{"compound": "CsCl-type HoRh", "method": "r2SCAN meta-GGA", "DOS at EF [per eV per atom]": 0.41}
{"compound": "Ba₄Ag₆F₁₉", "space_group": "I23", "method": "r2SCAN meta-GGA", "DOS at EF [per eV per atom]": 0.23}
{"compound": "Co₂Si₃", "space_group": "P4̄c2", "method": "r2SCAN meta-GGA", "DOS at EF [per eV per atom]": 0.50}
{"compound": "SrMgZn11", "space_group": "C2/m", "method": "r2SCAN meta-GGA", "DOS at EF [per eV per atom]": 0.26}
{"compound": "MoCrCo₂", "space_group": "P4/mmm", "method": "r2SCAN meta-GGA", "DOS at EF [per eV per atom]": 0.64}
{"compound": "FeNiCuGe₂", "space_group": "Pmma", "method": "r2SCAN meta-GGA", "DOS at EF [per eV per atom]": 0.39}
{"compound": "Ni₂RuIr", "space_group": "I4̄m2", "method": "r2SCAN meta-GGA", "DOS at EF [per eV per atom]": 0.87}
{"compound": "Ca3Au5Zn6", "space_group": "Pmmn", "method": "r2SCAN meta-GGA", "DOS at EF [per eV per atom]": 0.37}